Calculated properties

1. Ga3Al3P4As2 [Pm, no. 6], neutral V_Al (site 3 of 3), 24-atom cell, from the pure elements: MACE-MPA-0+D3(BJ) (machine-learned potential) ΔEf 3.6 eV
2. Zn4SeTe3 [P-43m, no. 215], neutral Te_Se, 32-atom cell, from the pure elements: r²SCAN+D3(BJ)-ATM+SOC (remark: doubtful: it includes the strain energy of another functional's geometry) ΔEf 0.4 eV
3. MgLaSb2 [P4/nmm, no. 129], neutral V_Sb (4-fold site), 32-atom cell, from the pure elements: DFT (PBEsol) ΔEf 2.7 eV
4. Ti3AuN [Pm-3m, no. 221], neutral V_N, 35-atom cell, from the pure elements: r²SCAN+rVV10 (remark: doubtful: it includes the strain energy of another functional's geometry) ΔEf 4.9 eV